Computed values

With MS0, we obtain for Be5Pt [F-43m] (-3.6% biaxial strain in the (001) plane) a strain energy E_s of 36.12 meV atom⁻¹ and an avg. in-plane stress (+ = tension) of -19.66 GPa.

With r²SCAN, we obtain for HfWGa [Imma] a ρ of 13.79 g/cm^3, an average nearest-neighbor distance of 2.777 Å, a lattice parameter a of 5.245 Å, a b of 5.282 Å, a c of 7.509 Å and an average W-site bond length (6 nearest neighbors) of 2.643 Å.

With r²SCAN, we obtain for Sr2AlGeP [#11] (lattice fixed to that of Ca2AlGeP) an average nearest-neighbor distance of 2.618 Å and an average distance from the Sr site to its first coordination shell of 3.101 Å.

Calculations on CdZn5S4Se2 [P3m1] with PET-OMat-S (machine-learned potential) yield an atomic volume of 22.3 Å³ per atom.

Calculations on Lu2NS [#160] with BEEF-vdW yield a theoretical band-gap energy of 0.00 eV.

Calculations on HfMoN2 [#51] with PBEsol yield an atomic volume of 10.6 Å³ per atom.

With revTPSS, we obtain for Sc2GeTe [#194] an atomic volume of 22.6 Å³ per atom.

Calculations on Y2ScAg [P4mm] with HSE06 (remark: without LO-TO splitting) yield a top zone-centre optical mode of 166 1/cm.

Calculations on Ba2InPO6 [#225] (biaxially strained by +2.25% in the (001) plane, cell otherwise fixed) with TASK yield a theoretical band-gap energy of 1.62 eV.

Calculations on ScCa2BiO6 [#146] (+2.25% shear, axes [0001] and [11-20]) with r²SCAN yield an average nearest-neighbor distance of 2.119 Å, a minimum first-shell distance around Ca of 2.318 Å and a largest Ca–ligand distance in the first coordination shell of 2.499 Å.

Calculations on CsRb3Sr2Ca2As4 [Fmm2] (at 1.5 GPa) with r²SCAN yield an ε_s of 11.2.

Calculations on SrBi2O6 [P-31m] with PBEsol+D3(BJ) yield an E_form of -1.40 eV/atom.